* rhombohedral HfZrAuC [No. 160]: DFT (r2SCAN) formation energy -0.75 eV/atom
* orthorhombic Ba2AgHfSe5 [No. 36]: r²SCAN+rVV10 formation energy -1.56 eV/atom
* rhombohedral Ag2Nb4O11 [No. 167]: DFT (r2SCAN) formation energy -2.41 eV/atom
* hexagonal Y3PdCu2Al3 [No. 189]: DFT (r2SCAN) formation energy -0.61 eV/atom
* tetragonal CuGaRhO4 [No. 91]: DFT (r2SCAN) formation energy -1.26 eV/atom
* tetragonal Sc4Mg3Pt [No. 123]: DFT (r2SCAN) formation energy -0.37 eV/atom
* monoclinic LaMnZn11 [No. 12]: DFT (r2SCAN) formation energy -0.21 eV/atom
* monoclinic C12H15NO [No. 4]: r²SCAN+rVV10 formation energy -0.10 eV/atom
* orthorhombic ScCo2BC [No. 63]: DFT (r2SCAN) formation energy -0.35 eV/atom
* monoclinic KAgMnCl4 [No. 11]: r²SCAN+U+rVV10 formation energy -1.47 eV/atom
* orthorhombic RbAlSe2 [No. 70]: r²SCAN+rVV10 formation energy -1.33 eV/atom
* triclinic C10H11NO4S [No. 2]: r²SCAN+rVV10 formation energy -0.23 eV/atom